According to r²SCAN, Pb substituting for Ge (site 1 of 2) in Pd2Ge (P31m) (1/9 substitution) has a lattice parameter a of 6.817 Å, a cell length c of 3.462 Å, an average distance from the dopant site to its 9 nearest neighbors of 2.701 Å and a change in average atomic volume of 2.982 %.
According to vdW-DF-cx, a (010) film of Hf3Pt2PdZnIn2 (about 13 Å thick ({10-10} on the underlying hexagonal axes), with Cd for the outermost In) has a vacuum work function of 3.90 eV.
At the r²SCAN level, a neutral Si interstitial in Sr2Rh2GeSi (P4mm) (vs. pure elements, 24 atoms/cell) shows a defect formation energy of -0.20 eV.
According to LDA, In2Al3P3As2 (Imm2) (remark: doubtful: it includes the strain energy of another functional's geometry) has a formation energy from the elements of -0.41 eV atom⁻¹.